Computed values

crystal	space group	system	functional	remark	result
HfSiO4	I41/amd	P on Si's site next to Ti on Hf's site, charge -3, spin 1, about C1 symmetry, nucleus: O with 1 P at 1.56 Å and 1 Hf at 2.05 Å, 2.83 Å from the atom with the most spin	HSE06	-	¹⁷O A-tensor eigenvalue of smallest magnitude -9.55 MHz; principal component of A(¹⁷O) with the second-largest magnitude -9.67 MHz; ¹⁷O A-tensor eigenvalue of largest magnitude -16.2 MHz; core correction A_1c to the ¹⁷O Fermi-contact hyperfine coupling 1.34 MHz
unsaturated three-coordinated C with three C back-bonds close to the interface of SiO2 on diamond(111)	-	0.9 Å into the diamond from interface 1	r²SCAN	one site in one model; one charge is only metastable; the same calculation in HSE06 failed its lab check on Si and SiC	transition level above valence band of diamond (+1/0) -0.39 eV
a single Sn adatom at a B step (with a triangular microfacet) of Zn(0001)	-	-	r²SCAN+rVV10	-	minimum Zn distance at the step's foot 2.74 Å; q_B at the foot of the step 0.11 e; Hirshfeld local magnetic moment magnitude at the bottom of the step 0.00 μ_B
gas-phase proton-transfer ligand exchange between MoOF4 and (CH3)3CNH2 forming MoO((CH3)3CNH)F3 + HF	-	-	ωB97M-V//ωB97X-D3(BJ)	this method missed its lab check on transition metals' reaction enthalpies	enthalpy change of the reaction at 298 K 11.8 kJ mol⁻¹; ΔG of reaction at 100 °C and 1 bar 22.9 kJ mol⁻¹; ΔG of reaction at 200 °C and 1 bar 26.3 kJ mol⁻¹; ΔG of reaction at 300 °C and 1 bar 29.5 kJ mol⁻¹; ΔG of reaction at 400 °C and 1 bar 32.8 kJ mol⁻¹